Calculated properties

CH3NdO7S (space group P43)
functional: r2SCAN+rVV10
average Bader volume of Nd: 15.9 Å³
average Bader volume of H: 2.9 Å³
average Bader volume of C: 6.3 Å³
average Bader volume of S: 3.3 Å³
average Bader volume of O: 14.7 Å³